First-principles data

MACE-MPA-0 (machine-learned potential) predicts that a Hf atom occupying a Nb lattice site in Cr3Si-type Nb3Al (1 of 24 replaced) has a ΔE_sub of 0.03 eV. SCAN gives Ge substituting for Ga in CuPt-ordered GaAlAs2 (R3m) (1 in 7) (remark: doubtful: it includes the strain energy of another functional's geometry) a ΔE_sub of 1.59 eV. r²SCAN predicts that a N atom occupying an O lattice site (site 1 of 2) in Mg2SiO4 (P-3m1) (1 of 24 replaced) has a ΔE_sub of 6.13 eV. GGA-PBE gives an Au atom occupying a Ni lattice site (site 5 of 5) in Pt3Ni5Si8 (Pm) (1 of 10 replaced) a ΔE_sub of 1.64 eV. PBE+D3(BJ) gives Sn substituting for Ga (site 1 of 5) in Ga5AlP5As (Pm) (1 in 10) (remark: doubtful: it includes the strain energy of another functional's geometry) a ΔE_sub of 1.83 eV. PET-OMAD-S (machine-learned potential) predicts that Au substituting for Sn (site 2 of 2) in Pb2Sn4Se3Te3 (P2/m) (1 in 8) has a ΔE_sub of 1.10 eV. PBE+D3(BJ) predicts that a Sb atom occupying a Se lattice site (site 2 of 3) in WMoSSe3 (P3m1) (1 of 12 replaced) has a ΔE_sub of 2.07 eV. MACE-MPA-0+D3(BJ) (machine-learned potential) gives a Bi atom occupying a Cd lattice site in Y2CdS4 (I41/amd) (1 of 4 replaced) a ΔE_sub of 1.29 eV.